DFT results

[r²SCAN+rVV10] amorphous SiO₂ slab with 4.1 Si-bound CH₃ groups per nm² of surface, etch step (*O)2Si(CH3)2 + HF(g) + H2O(g) → (*O)SiF(CH3)2 + *OH + H2O(g) (HF breaking the Si-O back bond, with H2O as the proton's relay), cleavage of the 1.65 Å bond of the Si initially coordinated by O at 1.64 and 1.65 Å and C at 1.84 and 1.85 Å, cell area 1.45 nm² (remark: one patch of a glass that a learned potential made; one site of one small amorphous model; charges from the smooth valence density): atoms-in-molecules charge on the reacting silicon atom in the transition structure = 3.01 e, atoms-in-molecules charge on the reacting fluorine atom in the transition structure = -0.85 e